First-principles data

[HSE06] cubic SrTiO₃ (#221), substitutional Fe impurity at the Ti site, 1 in 8: computed energy of the lowest unoccupied state relative to the highest occupied state = 0.000 eV, total spin magnetic moment of the cell = 4 Bohr magnetons, max. atomic spin moment m_s = 3.609 Bohr magnetons
[PBE] ordered Ge₂.₅Si₀.₅N₄ (#166): lattice constant a = 5.818 Å, cell length c = 14.23 Å
[MACE-MPA-0 (machine-learned potential)] Ba₂H₃NO₆ (#189), neutral Ba vacancy, 24-atom cell, from the pure elements: formation energy E_f = 8.5 eV
[HSE06@PBE] ordered Al₀.₅In₀.₅N(110) surface (#123), 6.6 Å film: computed lowest direct band-gap energy E_dir = 2.507 eV; vs measured: Al0.5In0.5N (alloy, wurtzite, P63mc): optical gap = 2.56 eV (film, sputtered on sapphire, degenerate n-type 10^20-10^21 cm-3, Burstein-Moss shifted)
[LDA] Pb₃Cd₂Se₅(010) surface (#12), 9.0 Å film: E_vac − E_CBM = 4.0 eV
[PBE] Cs₂PdHgICl₅ (#107): direction-averaged hole mass m_h (harmonic mean) = 0.641 m₀, maximum zone-centre phonon frequency ω_max of the modelled cell = 294.0 cm^-1
[PBEsol] CaTaFe₄ (#216), neutral antisite Fe on the Ta sublattice, 24-atom cell, from the pure elements: formation energy E_f = 1.0 eV
[PBE] Ga2Al2As3Sb (R3m), (11-20) surface, 4.2 Å film: surface energy = 0.4 J m-2
[revTPSS] InGa4P2As3 (R3m), Ge substituting for In, 1 in 4 (remark: doubtful: it includes the strain energy of another functional's geometry): substitutional energy = 0.7 eV
[PBEsol+D3] CsLuS₂ (#194): computed lowest direct band-gap energy E_dir = 2.643 eV
[r²SCAN] TiPtGe2 (Pmn21), (100) surface, 5.5 Å film (remark: doubtful: it includes the strain energy of another functional's geometry): surface energy = 1.5 J m-2
[r²SCAN] ordered Cd₀.₂₅Mg₀.₅Zn₀.₂₅Te (#8), substitutional In impurity at the Mg site (site 2 of 2), 25% In: b = 4.536 Å, cell length c = 8.018 Å, avg. dopant–NN distance (4 neighbors) = 2.953 Å, relative change in volume per atom = 2.409 %